Simulation summary

- tetragonal BaRh2Ge2 [I4/mmm, #139]: anisotropic Eliashberg theory in PBEsol superconducting temperature by anisotropic Eliashberg theory 0.0 K
- rhombohedral Li2BaMg2Si2 [R-3m, #166]: anisotropic Eliashberg theory in PBEsol superconducting temperature by anisotropic Eliashberg theory 0.0 K
- antifluorite diberyllium boride: anisotropic Eliashberg theory in PBEsol superconducting temperature by anisotropic Eliashberg theory 6.3 K
- tetragonal Sr3Ag2O4Cl2 [I4/mmm, #139]: anisotropic Eliashberg theory in PBEsol superconducting temperature by anisotropic Eliashberg theory 0.0 K
- cubic ScAl7 [Fm-3m, #225]: anisotropic Eliashberg theory in PBEsol superconducting temperature by anisotropic Eliashberg theory 2.7 K
- La2SeI [R-3m]: anisotropic Eliashberg theory in PBEsol superconducting temperature by anisotropic Eliashberg theory 1.1 K
- orthorhombic PdAsH [Imma, #74]: anisotropic Eliashberg theory in PBEsol superconducting temperature by anisotropic Eliashberg theory 11.3 K
- cubic LiPtBi [F-43m, #216]: anisotropic Eliashberg theory in PBEsol superconducting temperature by anisotropic Eliashberg theory 1.2 K
- tetragonal MgPd2Cu [I4/mmm, #139]: anisotropic Eliashberg theory in PBEsol superconducting temperature by anisotropic Eliashberg theory 0.0 K
- rhombohedral Rb4RaSrAg2 [R3m, #160]: anisotropic Eliashberg theory in PBEsol superconducting temperature by anisotropic Eliashberg theory 0.0 K
- hexagonal HfBeB [P63/mmc, #194]: anisotropic Eliashberg theory in PBEsol superconducting temperature by anisotropic Eliashberg theory 0.6 K